Computed values

Formula & Symmetry & Method & Remark & Atomic volume [Å^3/atom] \\
\hline
LaAu$_{4}$ & I4/mmm, tetragonal & GGA-PBEsol & - & 20.9 \\
Zn4As7P & P1 & GGA-PBEsol & - & 22.6 \\
PbSn$_{5}$SeS$_{5}$ & P1, triclinic & r²SCAN & doubtful: it relaxed to a cell whose proportions differ from the given one's by over 8% & 26.8 \\
Ag$_{3}$Cd & Pm$\bar{3}$m, cubic & GGA-PBEsol & - & 17.3 \\
LiSr$_{4}$Ta$_{2}$NbO$_{12}$ & I4/mmm, tetragonal & r²SCAN & - & 13.0 \\
GeSi$_{2}$C$_{3}$ & Cm, monoclinic & r²SCAN & - & 11.3 \\
Nb$_{3}$SnC & Cmcm, orthorhombic & GGA-PBEsol & - & 15.9 \\
Ge$_{3}$Se$_{5}$O & P1, triclinic & GGA-PBEsol & - & 24.4 \\
WMo$_{4}$S$_{4}$Se$_{6}$ & Cm, monoclinic & rVV10 & - & 20.3 \\
LuScO3 & P63/mmc & HSE & - & 13.2 \\
LuClBr2 & C2/m & optB88-vdW & - & 30.3 \\
Cu$_{4}$Rh$_{2}$Ti$_{5}$Al & I4mm, tetragonal & MACE-MPA-0 (machine-learned potential) & - & 14.5 \\
Ta2Co3Sn & P63/mmc & r²SCAN & - & 14.0 \\
SrLa$_{2}$ & I4/mmm, tetragonal & r²SCAN & - & 42.5 \\
TiInSn & P2$_{1}$/m, monoclinic & PET-OMat-S (machine-learned potential) & - & 21.2 \\
Cr3Ru & P4/mmm & GGA-PBEsol & - & 11.8 \\